1. OH-terminated α-cristobalite SiO<sub>2</sub>(101) with 4.9 single Si-OH groups per nm², band of the bend of OH bonded to Si (mixed with the Si-O stretch of OH bonded to Si; motion of the slab's own bonds; one mode per cell) at the reacting site before the step O-MoCl4* + H2S → O-MoCl3(SH)* + HCl (earlier: MoCl5 binds at O-H and loses Cl as HCl), 1.6 nm² per periodic cell: DFT-PBEsol (remark: not checked against measurements) infrared intensity per cell for polarization perpendicular to the surface 14 km/mol